Computed values

DFT-PBEsol run on AgPtRu2 (space group P3m1), 4 GPa finished: V/N = 14.3 Å³ per atom
DFT (LDA) run on Zn8CdMgSe10 (space group P3m1) finished: computed band gap E_g = 0.73 eV
DFT-PBE run on BaCo2CO (space group Fmmm) finished: ΔH_f = -0.48 eV atom⁻¹
DFT-PBEsol run on Al3In2P2As3 (space group Imm2) finished: V/N = 23.8 Å³ per atom
PBE+D3(BJ) run on 1T-stannic sulfide, (0001) in-plane biaxial strain of -1.6% finished: strain component in the direction normal to (0001) = 1.343 %
HSE03 run on Bi3SbSe3Te3 (space group Pm) finished: computed band gap E_g = 0.61 eV
AM05 run on NbAl5 (space group P6322), -0.8% uniaxial strain along [0001] finished: elastic strain energy = 0.384 meV/atom, uniaxial stress σ (positive in tension) = -1.168 GPa
revPBE run on GaGe3 (space group Fm-3m) (remark: doubtful) finished: density of states within about 0.2 eV of the Fermi energy = 0.572 states/eV per atom, mean Fermi velocity ⟨v_F⟩ = 9.742 10⁵ m/s
MACE-MPA-0 (machine-learned potential) run on PdCoFe2 (space group Amm2) finished: V/N = 12.8 Å³ per atom
DFT-PBEsol run on strontium copper tellurate (space group I4/m) finished: Voigt–Reuss–Hill shear modulus = 49.10 GPa, VRH Young's modulus = 130.4 GPa, elastic stiffness coefficient c11 = 237.1 GPa, elastic stiffness coefficient c12 = 91.48 GPa, elastic stiffness coefficient c13 = 94.72 GPa, elastic stiffness coefficient c33 = 139.7 GPa
DFT-PBEsol run on inverse perovskite barium lithium fluoride finished: V/N = 12.5 Å³ per atom
PBE+D3(BJ) run on Janus SnSSe finished: V/N = 24.0 Å³ per atom